DFT results

* Cr2CoRh intermetallic (Pmmm, #47): r²SCAN absorptive part of the interband relative permittivity at 3 eV 22, absorptive part of the interband relative permittivity at 5 eV 8.0
* La3Cu2Sn7 intermetallic (Cmmm, #65): r²SCAN absorptive part of the interband relative permittivity at 3 eV 17, absorptive part of the interband relative permittivity at 5 eV 6.9